DFT-r2SCAN gives Co₃PtGe₂ [P4mm] a calculated E_gap of 0.00 eV.